First-principles data

[r2SCAN+rVV10] PdC10N2H8Br2Cl2 in P-1: main component Vzz of the EFG tensor at N = -3.88 ×10²¹ V/m², asymmetry parameter η of the N EFG tensor = 0.14, magnitude of the N quadrupole coupling constant = 1.92 MHz, highest pure quadrupole resonance frequency of nitrogen = 1.50 MHz, main component Vzz of the EFG tensor at Br = 76.0 ×10²¹ V/m², asymmetry parameter η of the Br EFG tensor = 0.10
[r²SCAN] BaRh6Sb4 in P-6m2: 5p-projected electron count per Ba site in the occupied bands = 5.9, barium 5p band centre (filled states only, Fermi level at zero) = -13.34 eV, 4d-projected electron count per Rh site in the occupied bands = 8.5, rhodium 4d band centre (filled states only, Fermi level at zero) = -2.54 eV, 5s-projected electron count per Sb site in the occupied bands = 1.6, antimony 5s band centre (filled states only, Fermi level at zero) = -10.37 eV
[r²SCAN] Sc6Zn2CO in Fm-3m: average Sc Bader charge = 1.46 e, average Zn Bader charge = -2.39 e, average C Bader charge = -2.39 e, average O Bader charge = -1.57 e
[r²SCAN] Nb3Mo2 in I4/mmm: Nb 4d contribution to N(EF) in states per eV per Nb atom = 0.47, Mo 4d contribution to N(EF) in states per eV per Mo atom = 0.54